Within HSE06, interstitial Pd in rock-salt PbSe [Fm-3m] is found to have a distance from the Pd atom to its nearest neighbour, Se (charge 0) of 2.68 Å. Within r2SCAN, the point defect Pd$_{\mathrm{Zn}}$ in MgZn$_3$Se$_4$ [P$\bar{4}$3m] (an ordered alloy) is found to have a distance from the Pd atom to its nearest neighbour, Se (charge 0) of 2.52 Å, a displacement of the Pd atom from the lattice site (charge 0) of 0.15 Å, a distance from the Pd atom to its nearest neighbour, Se (charge -1) of 2.51 Å and a displacement of the Pd atom from the lattice site (charge -1) of 0.15 Å. Within HSE06, the point defect Pd$_{\mathrm{Zn}}$ in MgZn$_7$Se$_8$ [F$\bar{4}$3m] (an ordered alloy, on the 4b site with 4 Se neighbours at a mean 2.47 Å) is found to have a distance from the Pd atom to its nearest neighbour, Se (charge +1) of 2.49 Å, a displacement of the Pd atom from the lattice site (charge +1) of 0.04 Å, a distance from the Pd atom to its nearest neighbour, Se (charge 0) of 2.50 Å, a displacement of the Pd atom from the lattice site (charge 0) of 0.09 Å, a distance from the Pd atom to its nearest neighbour, Se (charge -1) of 2.49 Å and a displacement of the Pd atom from the lattice site (charge -1) of 0.03 Å.